Calculated properties

r2SCAN+rVV10 shifted to the HSE06 gap run on Ba2OSe (space group Pmn21) finished: photon energy hν at the 1 per micron onset of direct absorption = 2.96 eV, theoretical absorption edge offset above E_g = 0.07 eV, photon energy hν at the 10 per micron onset of direct absorption = 3.82 eV, 589 nm absorption coefficient due to k-conserving transitions = 0.00 per μm, ideal solar cell efficiency η (thickness L = 0.5 μm, direct absorption) = 4.6 %